DFT results

- RhAu2In2Bi2 in C2/m: DFT-r2SCAN bulk resistivity times mean free path along the axis where the product is largest 24.8 ×10⁻¹⁶ Ω m²
- La7Bi3N2 in I4/mmm: r2SCAN+rVV10 average imaginary part of the interband relative permittivity (800–2500 nm) 22
- Ca3Te2Se in Immm: DFT-HSE06 calculated bandgap energy 2.32 eV
- NaBa2AcTe4 in P2/m: r2SCAN+rVV10 energy offset between the first and second valence bands 0.00 eV
- AgFe3(SO4)2(OH)6 in R-3m: r2SCAN+U principal component of the electric field gradient at the silver site -4.56 ×10²¹ V/m², asymmetry parameter η of the Ag EFG tensor 0.03, principal component of the electric field gradient at the iron site 5.23 ×10²¹ V/m², asymmetry parameter η of the Fe EFG tensor 0.24, principal component of the electric field gradient at the hydrogen site 3.76 ×10²¹ V/m², asymmetry parameter η of the H EFG tensor 0.06
- Na2Li2NiTeO6 in C2: r2SCAN+U electron effective mass m* along a direction tilted 16° from the reciprocal axis a* 0.49 m₀, electron effective mass along b 0.55 m₀, me* at 16° from c 0.57 m₀
- CsNb2PS10 in Pc: r2SCAN+rVV10 shifted to the HSE06 gap refractive index at 589 nm normal to the bc plane 2.42, index of refraction along b at a wavelength of 589 nm 2.55, refractive index along the c axis at 589 nm 2.78
- Fe2Ni2Ir5 in C2/m: DFT-r2SCAN magnetic moment per atom 0.00 Bohr magnetons per atom